{"formula": "Bi3TaO7", "sg": "C222_1", "xc": "DD-r2SCANH with spin-orbit coupling", "lowest direct band-to-band transition energy minus band gap in DD-r2SCANH [eV]": 0.07}
{"formula": "LaSnSbO6", "sg": "P312", "xc": "DD-r2SCANH with spin-orbit coupling", "lowest direct band-to-band transition energy minus band gap in DD-r2SCANH [eV]": 0.11}
{"formula": "LiYCd2Te4", "sg": "P3m1", "xc": "DD-r2SCANH with spin-orbit coupling", "lowest direct band-to-band transition energy minus band gap in DD-r2SCANH [eV]": 0.67}
{"formula": "rhombohedral LaAlO3", "sg": "R-3c", "xc": "DD-r2SCANH with spin-orbit coupling", "lowest direct band-to-band transition energy minus band gap in DD-r2SCANH [eV]": 0.02}